Computed values

InAl$_{2}$PAs$_{2}$ (space group P3m1, trigonal) (uniaxial [0001] strain of +2%) was studied in PET-MAD-S 1.6 (machine-learned potential), where its mean atomic volume equals 24 Å³ per atom.

Within EAM (force field), Au$_{6}$Pd (space group P4/mmm, tetragonal) is found to have a minimum optical phonon frequency ω$_{min}$ at the Γ point (imaginary modes negative) of 53.61 cm-1.

Within GGA-PBEsol, NbV$_{2}$CN$_{2}$ (space group Amm2, orthorhombic) is found to have an incompressibility of 325 GPa.

Within r2SCAN+D3(BJ), Hf2TiSe3Te3 (space group P3m1) (remark: without LO-TO splitting) is found to have a highest phonon wavenumber at q = 0 (without LO–TO splitting) of 271 cm-1.